DFT-r2SCAN gives a nearest-neighbor In(Si)–As(Si) pair in Si-I (q = 0) (remark: such values missed their lab check; one k-point can split like atoms by about 0.3 eV; the frozen core may make Si's shifts 10 to 20% too large) an initial-state Si 2p binding-energy shift from the perfect crystal (mean over 3 atoms 3.0 Å from the defect's centre) of 0.48 eV, an initial-state Si 2p binding-energy shift from the perfect crystal (mean over 3 atoms 3.1 Å from the defect's centre) of -0.45 eV, an initial-state Si 2p binding-energy shift from the perfect crystal (mean over 4 atoms 4.0 Å from the defect's centre) of 0.09 eV, an initial-state Si 2p binding-energy shift from the perfect crystal (mean over 3 atoms 4.9 Å from the defect's centre, the lower in value of 2 sorts there) of -0.09 eV and an initial-state Si 2p binding-energy shift from the perfect crystal (mean over 3 atoms 4.9 Å from the defect's centre, the higher in value of 2 sorts there) of 0.06 eV.
DFT-r2SCAN predicts that a nearest-neighbor Sn(Si)–S(O) pair in alpha-quartz SiO2 in P3221, no. 154 (q = 0) (remark: such values missed their lab check) has an initial-state Si 2p binding-energy shift from the perfect crystal (one atom 3.3 Å from the defect's centre) of -0.21 eV, an initial-state O 1s binding-energy shift from the perfect crystal (one atom 3.4 Å from the defect's centre) of 0.16 eV, an initial-state Si 2p binding-energy shift from the perfect crystal (one atom 3.5 Å from the defect's centre) of -0.27 eV, an initial-state O 1s binding-energy shift from the perfect crystal (one atom 3.6 Å from the defect's centre) of 0.15 eV, an initial-state O 1s binding-energy shift from the perfect crystal (one atom 3.7 Å from the defect's centre, the lower in value of 2 sorts there) of -0.10 eV and an initial-state O 1s binding-energy shift from the perfect crystal (mean over 2 atoms 3.7 Å from the defect's centre, the higher in value of 2 sorts there) of 0.02 eV.